DFT results

[r2SCAN-D4//PBE0-D3(BJ)] gas-phase reaction ZrI4 + HF → ZrFI3 + HI (remark: not checked against measurements; the barrier from the reactants' complex may be much higher): enthalpy of activation at 298 K (one step, relative to separated reactants) = -5.5 kJ/mol
[r2SCAN] carborundum (F-43m), substitutional Sn on the Si sublattice at an anti-phase boundary on (110), after shear displacement parallel to the boundary plane, starting from the ideal structure, defect charge q = 0 (remark: not checked against measurements; the reference site may not be converged): ΔE_seg (site adjacent to the fault plane, nearest position, negative = segregation favored) = -0.024 eV, minimum segregation energy among sites near the fault, negative if attractive = -0.213 eV
[r2SCAN+rVV10] one Au atom on free-standing monolayer 1H-MoSe2 with a vacancy of one Mo and three of its Se neighbours (cut from the upper face), where it lands from above, in a periodic sheet of 77 atoms: HOMO energy relative to the vacuum level on the atom's side = -5.30 eV, LUMO energy referenced to vacuum at the atom-bearing face = -4.82 eV
[RPBE] elemental rhodium (Fm-3m), fully relaxed (111)[11-2] shear deformation: shear stress based on instantaneous area at a shear strain γ of 1.4% = 1.75 GPa, shear stress based on instantaneous area at a shear strain γ of 3.5% = 4.21 GPa, shear stress based on instantaneous area at a shear strain γ of 7% = 7.69 GPa, shear stress based on instantaneous area at a shear strain γ of 10.5% = 10.1 GPa, shear stress based on instantaneous area at a shear strain γ of 12.2% = 10.8 GPa, shear stress based on instantaneous area at a shear strain γ of 14% = 11.1 GPa